B1WC run on Ga3Al3SbP2As3 [Cm] (remark: doubtful: it includes the strain energy of another functional's geometry) finished: energy of mixing from GaAlPAs and GaAlSbAs in the R3m structure = 1.117 meV/atom